* low quartz (silica), H at an interstitial site adjacent to an O interstitial, charge 0, C1 symmetry, local vibrational mode: the highest of 2, mainly a stretch of O-H: r2SCAN harmonic vibrational frequency 3540 cm-1, harmonic frequency with the defect's H replaced by D 2580 cm-1, harmonic vibrational frequency with ¹⁸O substituted for ¹⁶O at the defect O atom 3528 cm-1
* a free-standing (100) film of 8 cation layers cut from tetragonal (P42/nmc) HfO2, indexed on a 3.6 × 3.6 × 5.2 Å cell, with 3 NH3 taken up on each face per 37 Å² cell: PBEsol on r²SCAN+rVV10 geometries (remark: not checked against measurements; some molecules are loosely bound and turn easily; sensitive to the arrangement of H) absolute difference in E_vac between the top and bottom surfaces 0.05 eV
* c-boron nitride, Cu atom occupying a B lattice site, charge state -2, free-carrier scattering neglected, defect concentration 1 × 10²⁰ cm⁻³: PBEsol (partly with r²SCAN force constants) + T-matrix and Boltzmann transport (remark: the same calculation in r2SCAN missed its lab check on dopants that give free carriers; the defect's scattering is probably a little low; from a small supercell, whose images affect the defect strongly) k_L (T = 300 K, boundary scattering length 20 nm) 55.5 W/m-K, k_L (T = 300 K, boundary scattering length 100 nm) 132 W/m-K, k_L (T = 300 K, boundary scattering length 1000 nm) 224 W/m-K
* solid Zr(C15H27NSi)(C5H5)(Me) (C15H27NSi has SMILES Cc1c(C)c(C)[c-]([Si](C)(C)[N-]C(C)(C)C)c1C), molecular crystal, space group Pna21, 4 formula units per primitive cell, an ordered model of a disordered crystal: r²SCAN+rVV10//rev-vdW-DF2 (remark: the same calculation in rev-vdW-DF2 missed its lab check on differences between like compounds) sublimation energy at 0 K without ZPE 129.7 kJ mol⁻¹, ΔH_subl at 298 K (est., static energy less 2RT) 124.8 kJ mol⁻¹
* fluorinated m-ZrO2(001), 7.5 bridging F nm⁻², after an uptake of 0.9 HF nm⁻², removal of one surface atom as ZrF4(g), 1.07 nm² surface cell: HSE06//r²SCAN+rVV10 (remark: not checked against measurements; an upper bound) ΔE_rem (minimum over sites found, any ligands supplied by the surface) 3.96 eV
* surface obtained from bare a-InGaZnO4 by exchanging 0.9 O per nm² for 2 Br apiece, 1.16 nm² surface cell: r²SCAN+rVV10 (remark: one patch of a glass that a learned potential made) mean Bader charge of added Br bonded to 3 Zn -0.54 e, mean Br-Zn bond distance for added Br coordinated to 3 Zn 2.559 Å
* gaseous Au(NH3), name: amminegold: ωB97M-V without VV10//ωB97X-D3(BJ) electric dipole moment 4.74 D
* SnF4(001), reaction Sn(CH3)4* → Sn vacancy + Sn(CH3)4(g) at a top Sn atom (originally bonded to 6 F), 1.65 nm² cell: r²SCAN+rVV10 (remark: not checked against measurements; a state is an ion pair, not a neutral adsorbed molecule; a state may be metastable) desorption energy of the etching product 2.31 eV